DFT results

AgCuIn2Te4 [I-42m, tetragonal] was studied in PET-OMat-S (machine-learned potential), where its GH equals 15.39 GPa, its isotropic Young's modulus in the Voigt–Reuss–Hill (VRH) scheme equals 40.90 GPa, its stiffness matrix element C11 equals 52.76 GPa, its stiffness matrix element C12 equals 34.23 GPa, its stiffness matrix element C13 equals 33.35 GPa and its stiffness matrix element C33 equals 50.88 GPa.
Within r²SCAN, a Fe substitutional on Rh (FeRh) in NbRhCo2 [P4/mmm, tetragonal] (substituted fraction x = 1/8) (remark: doubtful: the cells may differ in a second way, such as a distortion that only some of them made, so their differences needn't come from the stated change) is found to have an electronic density of states near the Fermi level (within about 0.4 eV) of 0.671 states/eV per atom.
Co4NiPd3 [P-6m2, hexagonal] was studied in EAM (force field), where its Debye temperature from elastic constants equals 326.6 K.
Sr2Fe2OSe2F2 [I4/mmm, tetragonal] was studied in GGA-PBEsol, where its net magnetic moment μ equals 0.86 Bohr magnetons per atom.